Ca5Ga6O14 (space group Cmc2_1) | GW (G0W0 from r²SCAN) | computed energy gap 5.82 eV
ZnNiVO4 (space group Imma) | HSE06 | computed energy gap 2.63 eV
Ca4SiP4 (space group P42/nmc) | HSE06 | computed energy gap 1.19 eV
Ca6Tc2N6H (space group R-3) | r²SCAN | computed energy gap 0.00 eV
Eu3PaO6 (space group R-3) | HSE06 | computed energy gap 0.00 eV
SrBeGe2O6 (space group C2/c) | HSE06 | computed energy gap 5.06 eV
Cu5Au (space group Amm2) | r²SCAN | computed energy gap 0.00 eV
RbFe2Cl8 (space group C2/m) | HSE06 | computed energy gap 0.00 eV